GeV2Se5 (Pm, no. 6)
functional: r2SCAN+rVV10
formation energy from the elements: -0.7 eV atom⁻¹

GeSi2H(110) surface (P-1, no. 2)
functional: r²SCAN
ionisation energy: 4.9 eV